Within WC, GaBNP [No. 156] (10 GPa) is found to have an average volume per atom of 11 Å3/atom.
Within PET-OMat-S (machine-learned potential), TaCoCu [No. 74] is found to have an average volume per atom of 13 Å3/atom.
Ga5AlN6 [R3] (-1.6% biaxial strain in the (0001) plane) was studied in PBEsol, where its directionally averaged hole effective mass (harmonic mean) equals 0.520 m₀, its strain energy Es equals 8.220 meV atom⁻¹ and its average in-plane stress (tensile positive) equals -7.362 GPa.
GeHf5N8 [No. 82] ((001)-plane biaxial strain: -2.25%, cell clamped out of plane) was studied in PBE, where its avg. NN distance rNN equals 1.978 Å, its d_min(Hf–first shell) equals 2.023 Å and its distance from Hf to its farthest first-shell neighbor equals 2.121 Å.
Within HSE06, ordered Si0.5Ge0.5 [No. 160] ((11-20) in-plane biaxial strain of +1%) is found to have a calculated minimum direct band gap of 1.332 eV.
InGa2P3 [No. 156] was studied in PBEsol, where its average volume per atom equals 22 Å3/atom.
Within PW91, W3GaC [No. 221] is found to have a density of electronic states g(E) within roughly 0.2 eV on either side of the Fermi level of 0.536 states/eV per atom.
Within PBEsol, VPb2 [P6222] is found to have a mass density of 11.68 g cm⁻³, an avg. NN distance rNN of 2.960 Å, a length of lattice vector a of 5.509 Å, a unit-cell edge length c of 7.550 Å and an average distance from the Pb site to its 10 nearest neighbors of 3.103 Å.
Within SevenNet-0 (machine-learned potential), Rb3CuO2 [R-3c] is found to have an elastic constant C44 of 3.13 GPa.
PbZnSnSe4 [No. 82] was studied in HSE06@PBE, where its calculated E_gap equals 1.2 eV.
ZnGe2HfO5 [No. 156] was studied in MACE-MPA-0 (machine-learned potential) (remark: doubtful: it includes the strain energy of another functional's geometry), where its formation energy per atom equals -1.9 eV/atom.
Within GLLB-SC, Ba2SnTiO6 [Fm-3m] (+1% biaxial strain in the (001) plane) is found to have a calculated minimum direct band gap of 4.674 eV.
ordered In0.75Ga0.25S [No. 156] (cell parameters taken from In3GaSe4) was studied in PBE+D3(BJ), where its directionally averaged hole effective mass (harmonic mean) equals 0.477 m₀.
In5AlSb6 [No. 8] was studied in PET-OMat-S (machine-learned potential), where its elastic Debye temperature θD equals 187.1 K.
W4GeSi7 [Amm2] (at 4 GPa) was studied in vdW-DF-cx, where its density of electronic states g(E) within roughly 0.4 eV on either side of the Fermi level equals 0.124 states/eV per atom.
ordered In0.5Ga0.5Sb [No. 21] was studied in SevenNet-0 (machine-learned potential), where its formation energy per atom equals 0.0 eV/atom.
Within r²SCAN, ordered Mg0.5Zn0.5Sn2O5 [No. 38] ((001)-plane biaxial strain: +2%, cell clamped out of plane) is found to have a me* of 0.26 m₀.
Within GW (G₀W₀@PBE), Sr2TiSnO6 [No. 123] is found to have a calculated minimum direct band gap of 3.915 eV.
Within PBE+U, Ca4NiMoO8 [No. 65] is found to have a maximum atom-resolved spin moment of 1.770 μB.
Within PBE+D3(BJ), GeSbSe [No. 52] ((001) in-plane biaxial strain of -1.5%) is found to have a calculated minimum direct band gap of 0.981 eV.
strontium zirconium selenide [No. 194] (1 GPa) was studied in r²SCAN (remark: doubtful), where its density of electronic states g(E) within roughly 0.2 eV on either side of the Fermi level equals 0.115 states/eV per atom.
Within r²SCAN, TaSi4C5 [No. 156] ((0001) in-plane biaxial strain of +0.75%) is found to have a density of electronic states g(E) within roughly 0.2 eV on either side of the Fermi level of 0.246 states/eV per atom, a strain energy Es of 2.009 meV atom⁻¹ and an average in-plane stress (tensile positive) of 3.970 GPa.
Within LDA, ordered Sr0.5Ca0.5Zr0.5Ti0.5O3 [No. 82] (+2% uniaxial strain parallel to [100]) is found to have a unit-cell edge length c of 7.956 Å, a mass density of 4.979 g cm⁻³, an avg. NN distance rNN of 2.057 Å, a d_min(Ti–first shell) of 1.930 Å, a distance from Ti to its farthest first-shell neighbor of 1.955 Å and a mean transverse normal strain of -0.496 %.
La2NiTiO6 [No. 225] was studied in PBEsol, where its magnetic moment per atom equals 0.2 μ_B/atom.